DFT results

According to r²SCAN+rVV10, Pt5B2 in C2/c has a lowest optical vibration at Γ of 53 cm⁻¹ and a highest vibration at Γ, without the longitudinal shift of 623 cm⁻¹.
According to r²SCAN+U, Mn3WO6 in R-3 has a lowest optical vibration at Γ of 75 cm⁻¹.
At the r²SCAN+rVV10 level, CdI2-type NiTe2 shows a lowest optical vibration at Γ of 84 cm⁻¹ and a highest vibration at Γ, without the longitudinal shift of 227 cm⁻¹.
According to r²SCAN, Ta7Nb8C16Bi in P-1 has a lowest optical vibration at Γ of 83 cm⁻¹ and a highest vibration at Γ, without the longitudinal shift of 668 cm⁻¹.
According to r²SCAN, Ba2CrNbO6 in P63/mmc has a lowest optical vibration at Γ of 55 cm⁻¹.
At the r²SCAN+rVV10 level, marcasite-type RuAs2 shows a lowest optical vibration at Γ of 136 cm⁻¹ and a highest vibration at Γ, with the longitudinal shift of 316 cm⁻¹.
According to r²SCAN, Mg2ZnO3 in P-3m1 has a lowest optical vibration at Γ of 142 cm⁻¹ and a highest vibration at Γ, without the longitudinal shift of 635 cm⁻¹.
According to r²SCAN+D4, ZnMoTeO6 in P21212 has a lowest optical vibration at Γ of 61 cm⁻¹, a highest vibration at Γ, with the longitudinal shift of 988 cm⁻¹ and a static permittivity across the layers of 7.30.
According to r²SCAN, Cr6Ni16Si7 G phase has a lowest optical vibration at Γ of 121 cm⁻¹ and a highest vibration at Γ, without the longitudinal shift of 481 cm⁻¹.